Simulation summary

Crystal	Space group	Case	Theory	Result
Ti-Ta-Ru compound Ti4TaRu	C2/m, No. 12	(0 1 0) slab, 11.1 Å thick film	r2SCAN meta-GGA	vacuum work function 4.5 eV
Ta-Mo compound Ta2Mo3	R-3m, No. 166	(0001) slab, 13.9 Å thick film	HSE06 hybrid DFT	computed band gap Eg 0.0 eV